DFT results

We ran r²SCAN on ScTiCu4ZnAl (P4/mmm) and found that its unsigned quadrupole coupling constant (QCC) of Ti is 0.420 MHz, its highest nuclear quadrupole resonance frequency of titanium is 0.090 MHz, its zz component of the Cu electric-field-gradient tensor in its principal axis system is -0.26 ×10²¹ V/m², its ηQ(Cu) is 0.24, its unsigned quadrupole coupling constant (QCC) of Cu is 1.37 MHz and its highest nuclear quadrupole resonance frequency of copper is 0.689 MHz.
When Ni₃Zn₄ (R-3m) is calculated with r²SCAN, the Im ε_inter at ħω = 3 eV is 12 and the Im ε_inter at ħω = 5 eV is 5.5.
We ran r²SCAN on MgCuAl (Imma) and found that its ρλ product along the least favorable axis is 16.8 ×10⁻¹⁶ Ω m².
We ran r²SCAN+rVV10 shifted to the HSE06 gap on Ba5PtSe4 (I4/mmm) and found that its calculated excess of the optical onset over the energy gap is 0.00 eV, its direct absorption edge (α = 10 μm⁻¹) is 2.77 eV, its α_direct at λ = 589 nm is 6.5 per μm and its maximum theoretical PV efficiency for a 0.5-micrometer-thick absorber (direct absorption only) is 25.3 %.
When K₂MgB₄N₄H₂₀ (I4₁/a) is calculated with r²SCAN, the E above hull is 34 meV atom⁻¹, the cohesive energy is 3.49 eV/atom and the density ρ is 1.21 g/cm^3.
We ran r²SCAN+U on K₂AgPuCl₈ (P-1) and found that its K 3p electron count per atom (filled states) is 6.0, its band center ε_3p − E_VBM of occupied K states is -11.83 eV, its Ag 4d electron count per atom (filled states) is 9.5, its band center ε_4d − E_VBM of occupied Ag states is -3.21 eV, its Pu 6d electron count per atom (filled states) is 2.2 and its Pu 5f electron count per atom (filled states) is 4.8.
We ran r²SCAN on RbTlPbF₄ (I4mm) and found that its Rb 4p electron count per atom (filled states) is 6.0, its band center ε_4p − E_VBM of occupied Rb states is -7.98 eV, its Tl 6s electron count per atom (filled states) is 1.7, its band center ε_6s − E_VBM of occupied Tl states is -2.68 eV, its Tl 6p electron count per atom (filled states) is 0.6 and its band center ε_6p − E_VBM of occupied Tl states is -2.29 eV.
We ran HSE on ScVO₂(SeO₃)₂ (P2₁/c) and found that its calculated minimum direct band gap is 4.14 eV and its calculated Eg^SOC is 4.14 eV.
We ran r²SCAN+rVV10 on Cs₂CaHg₂Se₄ (C2/m) and found that its conduction-band effective mass is 0.27 m₀.
We ran r²SCAN+U on Ni3TeO6 (R3) and found that its band gap pressure coefficient is 21.0 meV/GPa, its calculated band-gap deformation potential dE_g/d ln V is -3.81 eV, its calculated rate of change of the minimum vertical gap with the natural logarithm of volume is -4.01 eV, its relative change in magnetic moment per unit volumetric strain, (dM/M)/(dV/V) is 0.05 and its bulk modulus −V(∂P/∂V) is 182 GPa.
When Fr2KYbCl6 (Fm-3m) is calculated with r²SCAN+rVV10, the magnetic moment is 0.1 μ_B/atom.
We ran r²SCAN on ScCdSn (Cmmm) and found that its Sn 5p electron count per atom (filled states) is 3.3 and its occupied Sn 5p band centre relative to EF is -2.92 eV.